First-principles data

1. amorphous SiO2 with 4.1 Si-CH3 per nm², C atom (in C11H20O2; bonded to 3 H and C; one of 6 alike) of reacted 2,2,6,6-tetramethyl-3,5-heptanedione (enol) (turned into C12H23O2 (with CH3 from the slab, on Si)), coverage 0.34 per nm²: r2SCAN on r2SCAN+rVV10 geometries (remark: one small patch, and a learned potential made the glass; other products may be lower) atoms-in-molecules (AIM) charge on C in the ground state -0.01 e, net Bader charge of the core-ionized carbon atom, core-hole charge included -1.09 e, ΔN_Bader of the adsorbate (core-hole state minus ground state, overestimates charge transfer) 0.09, spread of the C 1s initial-state shifts across like atoms (highest minus lowest) 0.55 eV
2. bare Ru(0001) surface, dichlorobis(cyclopentadienyl)hafnium adsorbed, supercell area of 1.01 nm²: RPBE//r2SCAN+rVV10 (remark: not checked against measurements) non-dissociative adsorption energy (negative if bound) 0.90 eV
3. amorphous In-Ga-Zn-O (In:Ga:Zn = 10:1:1), O atom (bonded to 3 In; 2.77 Å from the defect) at interstitial H (charge -1; as H on metal; nearest metals In at 1.8 Å, In at 2.7 Å, In at 2.7 Å, In at 3.1 Å and In at 3.1 Å): LAK on r2SCAN geometries (remark: such values missed their lab check; a learned potential made the glass; usually not the lowest form at this charge) ¹⁷O C_Q 4.55 MHz
4. amorphous In-Ga-Zn-O (In:Ga:Zn = 3:1:1), Ga atom (bonded to 5 O; to 4 O without the defect; 2.54 Å from the defect) at interstitial H (charge +1; as a hydroxyl; nearest metals Ga at 2.5 Å, Zn at 2.6 Å, In at 2.7 Å, In at 2.9 Å and In at 3.1 Å): r²SCAN (remark: not checked against measurements; a learned potential made the glass; without the cell's charged background, about 0.2 eV higher per unit of positive charge; with the core hole its sign may differ) initial-state ΔBE(Ga 1s) vs. the Ga mean in the defect-free film 0.51 eV, Ga 1s BE shift (initial state only, same atom, defective minus pristine) 0.11 eV
5. bixbyite In2O3 in Ia-3, Zr on In's site next to interstitial O, charge +1, C1 symmetry, local vibrational mode: the highest of 2, mainly a stretch of O-O: r²SCAN (remark: its lab check passed, but had no case like this) isotopic shift in harmonic frequency when the defect's ¹⁶O is replaced by ¹⁸O -24.6 cm^-1, harmonic mode shift Δν upon ¹⁸O labeling of one ¹⁶O site 1.47 Å away from the defect O -25.8 cm^-1
6. dissociative ionization of gaseous SbH by electron impact to form Sb⁺ + H + 2 e⁻: CCSD(T)//ωB97X-D3(BJ) (remark: not checked against measurements; an atom's spin-orbit lowering may be too small) thermochemical threshold at 0 K 11.12 eV
7. P-doped amorphous SiO2 (PSG) with eight Si atoms for every P atom (simulation cell Si32P4O74), reaction P-O + H2 → P-H + H-O of one molecule with one P-O bond, one typical site, d(P–O) = 1.55 Å, ∠P–O–Si = 145°, attacked P coordination 4 O, leaving O coordination 1 P + 1 Si: transition-state theory on r2SCAN+rVV10 (remark: not checked against measurements; the glass is a bond-switching model; the highest of 2 saddles; the H passes by way of another atom; a higher saddle may lie on the way; no tunnelling or back reaction) lg A at 25 °C (prefactor A in s⁻¹, incl. ZPVE contribution) 12.9, decadic logarithm of the rate coefficient in s⁻¹ for a molecule in the site neighbouring the bond at 400 °C -2.8, log10 per-bond rate (s⁻¹, equilibrated with 1 bar of gas, 400 °C) -10.6, lg A at 400 °C (prefactor A in s⁻¹, incl. ZPVE contribution) 12.5, decadic logarithm of the rate coefficient in s⁻¹ for a molecule in the site neighbouring the bond at 900 °C 3.5, log10 per-bond rate (s⁻¹, equilibrated with 1 bar of gas, 900 °C) -3.4
8. Si in Fd-3m, ordered alloy with As on 1 of 16 Si sites, neutral Si15As cell of symmetry F-43m, in shear on (111) along [11-2], other stresses relaxed: RPBE (remark: not checked against measurements; earlier instabilities weren't tested) theoretical strength in shear τth (first local maximum of the Cauchy stress) 7.09 GPa, engineering shear strain γ at the ideal shear strength 35 %, Δτ_ideal/τ_ideal(pure host) -9.1 %